Calculated properties

monoclinic HfO2 (space group P21/c), Nb on Hf's site next to Si on Hf's site, net spin 1 μB at charge -2 and 2 μB at charge -3 by HISS (remark: may be a broken-symmetry spin state; the pair isn't bound at some charges; the host also self-traps holes; such values missed their lab check) -> luminescence band width at 0 K for capture of a hole by the defect with charge -3 0.63 eV
Si, Al(Si)–Ga(Si) pair, net spin 0 μB at charge 0 and 1 μB at charge -1 by HISS (remark: such values missed their lab check) -> 0 K emission peak width (FWHM) for capture of a CBM electron by the 0 charge state 0.23 eV, luminescence band width at 0 K for capture of a hole by the defect with charge -1 0.17 eV
h-BN (space group P63/mmc, hexagonal), V(N), net spin 1 μB at charge 0 and 0 μB at charge -1 by DD-r2SCAN (remark: such values missed their lab check) -> 0 K emission peak width (FWHM) for capture of a CBM electron by the 0 charge state 0.46 eV, luminescence band width at 0 K for capture of a hole by the defect with charge -1 0.55 eV
alpha-Al2O3 (space group R-3c), Cu on Al's site, net spin 2 μB at charge 0 and 1 μB at charge -1 by HISS (remark: such values missed their lab check) -> luminescence band width at 0 K for capture of a hole by the defect with charge -1 0.68 eV
GaN, Li(Ga)–Mg(Ga) pair, net spin 1 μB at charge -2 and 0 μB at charge -3 by r2SCAN meta-GGA (remark: the pair isn't bound at some charges; such values missed their lab check) -> luminescence band width at 0 K for capture of a hole by the defect with charge -3 0.31 eV